Simulation summary

CuPdYSi2 [I-4m2, no. 119] by r2SCAN => lightness (L*) 72, CIE 1976 a* coordinate 4, colour coordinate b* 5, metric chroma C*ab 6